r2SCAN+rVV10 run on CdHgSeS (R3m, No. 160) finished: net magnetic moment μ = 0.0 μB per atom
r2SCAN+rVV10 run on SnGe₂As₃ (C2/m, No. 12) finished: net magnetic moment μ = 0.0 μB per atom
r2SCAN run on Ru₂TaY (Fm3̄m, No. 225) finished: net magnetic moment μ = 0.0 μB per atom
r2SCAN run on Sc5Zn2Sb (I4/mcm) finished: net magnetic moment μ = 0.0 μB per atom
r2SCAN run on NbNiB2 (Pnma) finished: net magnetic moment μ = 0.0 μB per atom
r2SCAN run on TaLaSi₃ (P6₃/mmc, No. 194) finished: net magnetic moment μ = 0.0 μB per atom
r2SCANh run on Th2S3-type Ti2O3 (Pnma) finished: net magnetic moment μ = 0.0 μB per atom
r2SCAN run on InPr₄Ge₃ (Pmm2, No. 25) (remark: 4f moments left out; the magnetic order is undecided) finished: net magnetic moment μ = 0.0 μB per atom
r2SCAN run on Zn₇MgSe₈ (F4̄3m, No. 216) finished: net magnetic moment μ = 0.0 μB per atom
r2SCANh run on CdAg₂SiTeSe₃ (P1, No. 1) finished: net magnetic moment μ = 0.0 μB per atom
r2SCAN run on Al₃PdSc₃Si₂ (P6̄2m, No. 189) finished: net magnetic moment μ = 0.0 μB per atom
r2SCAN+rVV10 run on Ba₂Si₃O₈ (dibarium trisilicate) (P2₁/c, No. 14) finished: net magnetic moment μ = 0.0 μB per atom